[DFT-PBEsol] orthorhombic PdSi in Pnma, orthorhombic, rearranged defect that replaces one Si with N (remark: not checked against measurements; may depend on the cell's size): formation energy relative to that of off-center N on Si's site = -0.69 eV